{"formula": "Na2AgAsS4", "sg": "I-4", "xc": "PBEsol", "Voigt–Reuss–Hill shear modulus [GPa]": 10.33, "E_VRH [GPa]": 27.93, "C11 [GPa]": 58.22, "C12 [GPa]": 30.04, "C13 [GPa]": 23.57}
{"formula": "SrCaRuCuZn6", "sg": "Cm", "xc": "AM05", "density of states N(E) averaged over approximately E_F ± 0.4 eV [states/eV per atom]": 0.453}
{"formula": "Sb2NiCS2", "sg": "Cm", "xc": "PET-OMat-S (machine-learned potential)", "remark": "doubtful", "atomic volume [Å3/atom]": 18.8}
{"formula": "ordered Si0.5Ge0.5", "sg": "R3", "case": "neutral Ge-site vacancy (site 3 of 4), simulation box of 48 atoms", "xc": "HSE06", "remark": "doubtful", "M_tot per cell [μ_B]": 0.250, "highest spin magnetic moment among all atomic sites [μ_B]": 0.031}
{"formula": "calcite-type iron borate", "sg": "R-3c", "case": "neutral B-site vacancy, simulation box of 40 atoms", "xc": "HSE06", "computed largest energy gap near the Fermi level [eV]": 1.564, "computed energy separation between the highest filled and lowest empty states [eV]": 1.564, "M_tot per cell [μ_B]": 3, "highest spin magnetic moment among all atomic sites [μ_B]": 4.247}
{"formula": "pyrite-type platinum diphosphide", "case": "Ni-for-Pt substitution, sublattice concentration 1/8", "xc": "PBEsol", "ΔE_sub [eV]": 1.16}
{"formula": "HfTi2NbN4", "sg": "P4mm", "case": "Fe-for-Ti substitution (site 1 of 2), sublattice concentration 1/8", "xc": "HSE06", "remark": "doubtful: it includes the strain energy of another functional's geometry", "ΔE_sub [eV]": 3.09}
{"formula": "ordered Mg0.5Hg0.5Se", "sg": "I-42d", "case": "neutral Hg antisite on the Mg site, vs. pure elements, 32 atoms/cell", "xc": "r2SCAN+rVV10+SOC", "remark": "doubtful: it includes the strain energy of another functional's geometry", "defect formation enthalpy ΔH_f [eV]": 2.37}
{"formula": "GaAl2N2P", "sg": "P1", "case": "neutral Al vacancy (site 2 of 4), 24-atom cell, from the pure elements", "xc": "PET-OMat-S (machine-learned potential)", "defect formation enthalpy ΔH_f [eV]": 3.54}
{"formula": "PdAuAgCu", "sg": "P4mm", "case": "(110)-oriented surface, 8.1 Å thick", "xc": "LDA", "remark": "doubtful: it includes the strain energy of another functional's geometry", "surface energy γ [J m-2]": 1.76}
{"formula": "HfZrSnN", "sg": "P-6m2", "case": "neutral N vacancy, 32-atom cell", "xc": "PBEsol", "density of states N(E) averaged over approximately E_F ± 0.4 eV [states/eV per atom]": 0.463}
{"formula": "chromium monogermanide (CrGe)", "sg": "P6/mmm", "case": "(10-10)-oriented surface, 10.0 Å thick", "xc": "r2SCAN", "surface energy γ [J m-2]": 1.88}
{"formula": "Sc4Ru3Pd", "sg": "P4/mmm", "case": "Ag substituting for Pd, 1 in 4", "xc": "HISS", "density of states N(E) averaged over approximately E_F ± 0.4 eV [states/eV per atom]": 0.377}
{"formula": "Ge2SnClF7", "sg": "Cm", "xc": "r2SCAN+rVV10", "remark": "doubtful", "m_h* (harmonic average over directions) [m_e]": 3.018}
{"formula": "HfMoO4", "sg": "I41/amd", "case": "(110)-oriented surface, 7.0 Å thick", "xc": "N12", "highest spin magnetic moment among all atomic sites [μ_B]": 1.666}
{"formula": "TiVCoAl", "sg": "F-43m", "xc": "r2SCAN", "atomic volume [Å3/atom]": 13.6}
{"formula": "Zr3TiTa6Si8", "sg": "P1", "xc": "HSE06", "ΔE_f [eV per atom]": -0.88}
{"formula": "actinium oxide (Ac2O3)", "sg": "P-3m1", "case": "neutral Ac-site vacancy, 30-atom supercell, Ac-rich conditions", "xc": "PBEsol", "defect formation enthalpy ΔH_f [eV]": 11.99}
{"formula": "AsP", "sg": "C2/m", "case": "2D sheet, 3-layer", "xc": "HSE06+D3(BJ)", "VBM depth below vacuum [eV]": 5.18}
{"formula": "MnPd10", "sg": "C2/m", "xc": "r2SCAN", "density of states N(E) averaged over approximately E_F ± 0.4 eV [states/eV per atom]": 1.097, "spin polarization near the Fermi level [%]": -22.61, "highest spin magnetic moment among all atomic sites [μ_B]": 4.261}
{"formula": "Cd2In2O5", "sg": "R3m", "case": "neutral Cd interstitial, 36-atom cell, from the pure elements", "xc": "r2SCAN", "remark": "doubtful", "defect formation enthalpy ΔH_f [eV]": 2.30}
{"formula": "LaH2I", "sg": "P-3m1", "case": "Y-for-La substitution, 5.56% Y doping", "xc": "DD-r2SCANH", "computed largest energy gap near the Fermi level [eV]": 3.612, "computed energy separation between the highest filled and lowest empty states [eV]": 3.612}
{"formula": "KH2N", "sg": "P21212", "case": "neutral N-site vacancy, vs. pure elements, 32 atoms/cell", "xc": "r2SCAN", "defect formation enthalpy ΔH_f [eV]": 2.82}
{"formula": "AgBSe2", "sg": "I-42d", "case": "(110)-oriented surface, 10.0 Å thick", "xc": "r2SCAN", "VBM depth below vacuum [eV]": 5.63}
{"formula": "ordered Ta0.5Nb0.5W", "sg": "F-43m", "case": "Ti-for-Nb substitution, sublattice concentration 1/8", "xc": "vdW-DF-cx", "remark": "doubtful: it includes the strain energy of another functional's geometry", "ΔE_sub [eV]": 0.10}
{"formula": "Na3Ca2TaO6", "sg": "Fddd", "xc": "HSE06", "computed largest energy gap near the Fermi level [eV]": 5.899, "computed energy separation between the highest filled and lowest empty states [eV]": 5.899}
{"formula": "Nb2SC MAX phase", "case": "(11-20)-oriented surface, 6.5 Å thick", "xc": "r2SCAN", "density of states N(E) averaged over approximately E_F ± 0.2 eV [states/eV per atom]": 0.619}
{"formula": "Ru4CoAl5", "sg": "P4/mmm", "xc": "r2SCAN", "ΔE_f [eV per atom]": -0.68}
{"formula": "Pb5ZnS5Te", "sg": "P1", "case": "neutral H at an interstitial site, vs. pure elements, 24 atoms/cell", "xc": "r2SCAN+rVV10", "defect formation enthalpy ΔH_f [eV]": 1.01}
{"formula": "Sr3BSbO3", "sg": "P63/mmc", "case": "Sn-for-Sb substitution, sublattice concentration 1/6", "xc": "WC", "M_tot per cell [μ_B]": 1, "highest spin magnetic moment among all atomic sites [μ_B]": 0.540}
{"formula": "Sc4As3Te", "sg": "Cmmm", "case": "Lu substituting for Sc (next to 5 As and 1 Te), 1 in 16", "xc": "HSE06", "remark": "doubtful: it includes the strain energy of another functional's geometry", "ΔE_sub [eV]": -0.12}
{"formula": "B11 TiCu", "case": "Fe-for-Cu substitution, sublattice concentration 1/16", "xc": "PBEsol", "lattice parameter a [Å]": 3.065, "lattice parameter c [Å]": 5.861, "mean dopant–neighbour distance over the 9 closest atoms [Å]": 2.569, "ΔV/V (per-atom volumes) [%]": -0.409}